DFT results

| formula | symmetry | method | remark | result | measured |
|---|---|---|---|---|---|
| rhombohedral Cr2S3 | R-3 | DFT (r2SCAN) | the magnetic order is undecided | maximum atomic magnetic moment μ$_{max}$ 2.65 μ_B; saturation magnetic polarisation J$_s$ 0.00 T; energy of the lowest non-ferromagnetic order relative to the ferromagnetic state -21 meV per magnetic atom | ordered moment = 1.72 μB (β, for Cr, 4.2 K, Cr I site) |
| Y$_4$MnGa$_{12}$ | Im-3m | DFT (r2SCAN) | - | maximum atomic magnetic moment μ$_{max}$ 2.95 μ_B; saturation magnetic polarisation J$_s$ 0.09 T; abs(P(E$_F$)) 12 %; energy of the lowest non-ferromagnetic order relative to the ferromagnetic state 20 meV per magnetic atom | - |
| ScTi3N3 | Pm-3m | DFT (r2SCAN) | - | maximum atomic magnetic moment μ$_{max}$ 0.23 μ_B; saturation magnetic polarisation J$_s$ 0.16 T; abs(P(E$_F$)) 40 %; energy of the lowest non-ferromagnetic order relative to the ferromagnetic state 4 meV per magnetic atom | - |
| Nb$_2$O$_3$F$_3$ | Cm | r2SCAN+rVV10 | - | maximum atomic magnetic moment μ$_{max}$ 0.25 μ_B; saturation magnetic polarisation J$_s$ 0.00 T; energy of the lowest non-ferromagnetic order relative to the ferromagnetic state -7 meV per magnetic atom | - |